{"formula": "Pm-3m TlBr(110) on Fd-3m Si(110)", "xc": "r2SCAN+rVV10 with HSE06 band edges", "VBO (TlBr − Si) [eV]": -1.34, "CBO (TlBr − Si) [eV]": -0.606}
{"formula": "P42/mnm MgF2(110) on I-42d AgAlSe2(101)", "xc": "r2SCAN+rVV10 with HSE06 band edges", "VBO (MgF₂ − AgAlSe₂) [eV]": -5.99, "CBO (MgF₂ − AgAlSe₂) [eV]": 1.32}
{"formula": "a-HfSiO₄ with an Y metal gate", "xc": "r2SCAN meta-GGA", "remark": "a learned potential made the glass; this method failed a lab check: effective work function on HfO₂", "effective gate work function φm,eff [eV]": 3.68}
{"formula": "Mo(110)–Ti₂N(111) interface", "xc": "r2SCAN+rVV10", "separation work [J/m2]": 3.74, "work of adhesion (limited to the metal's work of cohesion) [J/m2]": 3.74, "equilibrium contact angle [deg]": 83.8, "interfacial distance [angstrom]": 2.12}
{"formula": "hexagonal BN(0001)/orthorhombic P(010) stack", "xc": "r2SCAN+rVV10", "ideal work of separation (W_sep) [J/m2]": 0.365, "shortest interfacial contact distance [angstrom]": 3.43, "interface dipole [eV]": -0.227}
{"formula": "Sc₃Si₅/SiGe(001) metal-semiconductor junction", "xc": "r2SCAN meta-GGA", "interface energy [J/m2]": 1.11}
{"formula": "cubic SrF₂(110)/cubic NaBr(100), lattice match 3", "xc": "r2SCAN+rVV10 with HSE06 band edges", "VBO (SrF₂ − NaBr) [eV]": -2.70, "CBO (SrF₂ − NaBr) [eV]": 1.03}
{"formula": "zinc-blende AlSb(110)/rhombohedral NaScO₂(10-14)", "xc": "r2SCAN+rVV10 with HSE06 band edges", "VBO (AlSb − NaScO₂) [eV]": 2.49, "CBO (AlSb − NaScO₂) [eV]": -1.74}
{"formula": "Fm-3m Li2S(110) on Pnma CsPbBr3(010), fit 2", "xc": "r2SCAN+rVV10", "ideal work of separation (W_sep) [J/m2]": 0.654, "shortest interfacial contact distance [angstrom]": 2.46, "interface dipole [eV]": -0.667}
{"formula": "V₂TiC", "sg": "#129", "xc": "r2SCAN meta-GGA", "atomic volume [Å3/atom]": 12}
{"formula": "RuNiTa₂", "sg": "#225", "xc": "r2SCAN meta-GGA", "remark": "the crystal is unstable", "energy liberated by reaction with solid Al [eV per Al atom]": 4.72}
{"formula": "Ga₂ZnGeP₄", "sg": "#82", "xc": "r2SCAN meta-GGA", "atomic volume [Å3/atom]": 20}